DFT results

r2SCAN on r2SCAN+rVV10 geometries run on isolated slab with 6 metal-atom layers built from bulk ferroelectric Pca21 HfO2 in the (001) orientation, polar axis c, 1×2 cell, with 2 × (OH⁻ added on the positive face and H⁺ added on the negative face), doped with 1 Al for Hf and 1 interstitial H per 52 Å² cell, dopants in the middle layers (remark: not checked against measurements) finished: dopant solution energy (sources: corundum and H2O, sink: monoclinic HfO2) = 0.590 eV per Al